Calculated properties

formula & space group & system & functional & result \\
\hline
CrNiSb2 & P-3m1 & - & r2SCAN, quasi-harmonic to first order & α$_{V}$/3 at 300 K (r2SCAN) 12.8 ppm/K; mean linear CTE (300–1000 K, r2SCAN) 13.2 ppm/K; Grüneisen γ (300 K, r²SCAN) 1.62; constant-volume thermal pressure coefficient at 300 K from the r2SCAN functional 3.36 MPa/K \\
Ba$_{2}$SrLaZr$_{2}$Ti$_{2}$N$_{8}$ & P4mm, No. 99 & - & r2SCAN+rVV10 & width of the transparency window above the lowest plasmon 0.00 eV; spectral width of the hyperbolic region 0.07 eV; metric chroma (C*) 7; lightness L* 55; red–green coordinate a* -1; CIE b* -7 \\
ZnAl$_{3}$ & Pm$\bar{3}$m, No. 221 & - & r²SCAN & density ρ 3.87 g/cm^3; signed distance to the hull of all other phases (positive above) 41 meV per atom; energy of cohesion 3.02 eV atom⁻¹; density of states at the Fermi level 0.35 per eV per atom \\
Cs$_{5}$AlO$_{4}$ & P2$_{1}$/c, No. 14 & temperature: 300 & Boltzmann equation in PET-MAD, on a structure that the potential relaxed and DFT didn't & average lattice thermal conductivity at 300 K from the Boltzmann transport equation with a machine-learned potential 0.37 W/(m K); BTE-calculated κ$_{latt}$ in the direction of easiest heat flow at 300 K (ML interatomic potential) 0.42 W/(m K); lattice thermal conductivity along the least conductive direction at 300 K (BTE, machine-learned potential) 0.29 W/(m K); ratio of maximum to minimum directional lattice thermal conductivity at 300 K from the Boltzmann transport equation with a machine learning interatomic potential 1.43; directionally averaged lattice thermal conductivity κ$_{L}$ of the isotopically pure crystal at 300 K from the phonon BTE with an ML potential 0.37 W/(m K); mode-averaged relative phonon linewidth ⟨Γ/ω⟩ (MLFF + BTE, 300 K) 7.59 % \\